Compound, Space group, Case, Method, Remark, VBM depth below vacuum [eV], measured
alpha-MgCl2, R-3m, "2D sheet, 2 layers", revPBE+D3(BJ), -, 8.13, -
InScO3, C2/m, "(100) surface, 11.6 Å film", vdW-DF-C09, -, 6.08, -
orthorhombic Cd3MgO4(010), Amm2, 13.0 Å film, optB88-vdW, "doubtful: the cells may differ in a second way, such as a distortion that only some of them made, so their differences needn't come from the stated change", 5.76, -
MgZnO2, -, "(110) film, about 8 Å thick ({100} on the underlying cubic axes)", DFT (PBEsol), -, 4.56, -
B1 AlN(110), -, 21.5 Å film, DFT (PBE), -, 4.52, "AlN (P63mc): ionisation energy 9.5 eV (air-exposed epitaxial film, unchanged after sputter and anneal, synchrotron ARUPS)"
GaAl3TeSeS2, -, 2D sheet, r2SCAN meta-GGA, doubtful, 5.21, -
BiSbS3, P21/m, "sheet, 3 layers", PBE+D3(BJ), -, 5.80, -
monoclinic Cd2MgSeTe2(010), Cm, 4.5 Å film, DFT (PBE), -, 5.72, -
CuPt-ordered AlGaAs2(11-20), -, 4.1 Å film, WC, -, 5.37, -
tetragonal YOCl(100), P4/nmm, 3.9 Å film, PBE0@PBE, -, 8.81, -
monoclinic KSbO2(001), C2/c, 4.6 Å film, HSE06 hybrid DFT, -, 5.26, -
rhombohedral CdMgTe2(11-20), R3m, 4.6 Å film, DFT-LDA, -, 5.89, -
trigonal NbSiC2(11-20), P3m1, 4.8 Å film, DFT (PBE), -, 4.66, -
altaite (PbTe), -, "(110) face, 11.6 Å film", WC, -, 4.62, PbTe (Fm-3m): ionisation energy 5 eV (photoemission threshold)
BSb, F-43m, "(110) surface, 3.7 Å film", HSEsol, -, 5.44, -
Sc2O3, R-3c, "(0001) surface, 9.4 Å film", DFT (PBEsol), -, 8.09, -
monoclinic PtSnS4, P2/m, "2D sheet, 3 layers", DFT (PBEsol), -, 6.01, -
rhombohedral AlGaO3(10-11), R-3, 4.0 Å film, optB88-vdW, -, 6.49, -
orthorhombic ZrPbS3(010), Pnma, 3.7 Å film, DFT (PBEsol), -, 6.06, -
orthorhombic BiLiCl2Br2, Cmmm, "2D sheet, 1 layer", PBEsol+D3(BJ), -, 6.73, -
tetragonal Hg3SeTe2(100), I-4m2, 4.5 Å film, r2SCAN meta-GGA, -, 5.27, -
Mg4ZnO5, -, "(100) film, about 13 Å thick ({211} on the underlying cubic axes)", DFT (PBEsol), -, 4.31, -
trigonal SnLi2N2(11-20), P-3m1, 6.5 Å film, r2SCAN meta-GGA, -, 4.53, -
tetragonal AlGa2PAs2(100), I-4m2, 4.0 Å film, HSE06@PBE, -, 5.84, -